Within SevenNet-0 (machine-learned potential), Cu2ScGaO4 in P-3m1 is found to have a lowest ω_opt(Γ) (< 0 if imaginary) of 40.67 1/cm.
Within RPBE, NbB2 in P63/mmc (at 8 GPa) is found to have a mean density of states in a window of roughly ±0.4 eV centred on E_F of 0.115 states/eV per atom.